DFT results

Ta2WMo5N8 (space group P3m1) / PBEsol / bulk modulus B 378 GPa
WMo2Cr (space group F-43m) / rVV10+U (remark: doubtful: the moment doesn't fit the electron count, so bands are partly filled on this k-mesh) / theoretical E_LUMO − E_HOMO 0.000 eV